Crystal; System; Theory; Remark; TS bond length of the reacting H–Cl pair [Å]; TS bond length of the reacting Hf–O pair [Å]; TS bond length of the reacting O–H pair [Å]; TS bond length of the reacting Hf–Cl pair [Å]
amorphous SiO2 with 4.1 OH per nm²; "reaction O-H* + HfCl4 → O-HfCl3* + HCl at a full inhibitor layer of (tert-butyl)(dimethylamino)dimethylsilane (bound by SiMe2(tBu)(NMe2) + H* → SiC6H15* + C2H7N; 2.1 per nm²), less one molecule per cell,, 1.45 nm² cell"; r²SCAN+rVV10; "one patch of a glass that a learned potential made; the slab has a lower form"; 1.37; 2.06; 1.50; 2.81